## tetragonal intermetallic BaIn2Al2 (P4/nmm, No. 129)
r2SCAN results
perceptual lightness L*: 82
CIELAB a*: -1
CIELAB yellow-blue coordinate b*: -3
CIELAB chroma C*: 3